First-principles data

- initially bare GaN(10-10), after adsorbing 9.1 HBr per nm², removal of one surface atom as GaBr3(g), 0.99 nm² cell: RPBE//r2SCAN+rVV10 (remark: not checked against measurements; a rebuilt layer, which a real surface needn't reach; an upper bound) removal energy at the easiest site found, with any ligands taken from the surface -0.24 eV